Simulation summary

monoclinic O5SiZn2 (Cm), Al_Zn, 1 in 8 | DD-RSH-CAM | computed largest energy gap near the Fermi level 6.524 eV | computed energy gap between occupied and unoccupied states 6.524 eV | net spin magnetic moment per cell 1 μ_B | maximum local spin moment 0.576 μ_B
wurtzite GaAs (P63mc) | HLE16 | computed largest energy gap near the Fermi level 0.722 eV | computed energy gap between occupied and unoccupied states 0.722 eV; vs measured: GaAs (cubic, F-43m): band gap = 1.4 eV (298 K)